Calculated properties

Formula	Case	Method	Remark	C_Q(¹⁷O) [MHz]	EFG asymmetry parameter η
underdense amorphous InGaZnO<sub>4</sub> of density 5.53 g/cm³	O atom (bonded to 1 Ga and 2 Zn; 2.97 Å from the defect) at an O vacancy holding two H (charge 0; as two H on metals; the missing O was bonded to 2 In and 2 Zn; nearest metals In at 2.0 Å, Zn at 2.2 Å, In at 2.3 Å, Zn at 2.5 Å and Zn at 3.5 Å)	r2SCAN meta-GGA	such values missed their lab check; a learned potential made the glass	3.76	0.31